one Pt atom on free-standing monolayer h-BN with a 21.8° tilt boundary of pentagons and heptagons, with N-N bonds (where it lands from above) was studied in r2SCAN+rVV10, where its Bader charge on the Pt atom equals 0.48 e, its local magnetic moment on the Pt atom from Hirshfeld partitioning equals 0.00 μ_B, its total spin moment M_tot equals 0 μ_B and its minimum Pt–N distance equals 1.90 Å.